Computed values

| compound | space group | system | method | work function [eV] |
|---|---|---|---|---|
| TaMoS4 | Pmmn | sheet, 2 layers | r2SCAN+rVV10 | 6.14 |